r2SCAN run on CdGeN₂ (space group I-42d, no. 122) finished: lowest q = 0 optical phonon frequency ν_opt (minus sign if imaginary) = 118.4 cm⁻¹
MS2 run on ordered PbSi₁.₅Ge₂.₅ (space group R3m, no. 160) (remark: doubtful: it includes the strain energy of another functional's geometry) finished: formation energy from the elements = 0.3 eV per atom
HSEsol run on Pd₃Cu₅ (space group Cmmm, no. 65), ε_[001] = +0.8%, uniaxial (remark: doubtful: it relaxed to a cell whose proportions differ from the given one's by over 8%) finished: DOS near E_F (about ±0.2 eV) = 0.237 states/eV per atom, strain energy per atom = -0.156 meV atom⁻¹, σ_uniaxial (tensile > 0) = -0.809 GPa
r2SCAN run on Ta3W2Ti (space group P3m1) finished: DOS near E_F (about ±0.2 eV) = 1.051 states/eV per atom, free-carrier plasma energy averaged over all directions = 5.232 eV, basal-plane Drude plasma energy ħω_p = 5.310 eV, bare c-axis plasma frequency ω_p,c = 5.075 eV, directionally averaged resistivity–mean free path product = 8.081 10⁻¹⁶ Ω m², ab-plane ρ × λ = 7.804 10⁻¹⁶ Ω m²
PBEsol run on MgMoN₂ (space group P6₃mc, no. 186) finished: lowest q = 0 optical phonon frequency ν_opt (minus sign if imaginary) = -81.27 cm⁻¹
r2SCAN run on CuCd₂As₂O₈ (space group P-1, no. 2) finished: volume per atom = 14 Å³/atom
r²SCAN+SOC run on Mg2ScPd3 (space group P4/mmm), +3% uniaxial strain along [110] finished: DOS near E_F (about ±0.2 eV) = 0.389 states/eV per atom, σ_uniaxial (tensile > 0) = 3.747 GPa
r2SCAN run on ordered Mg₀.₇₅Hg₀.₂₅S (space group Cmmm, no. 65) finished: electron band mass = 0.26 mₑ